First-principles data

crystal, symmetry, case, theory, calculated bandgap energy [eV], experiment
Ti2CS, P63/mmc, -2% biaxial strain in the (0001) plane, PW91, 0.0, "unstrained Ti2CS (MAX phase, P63/mmc): band gap 0 eV (a metal, no gap)"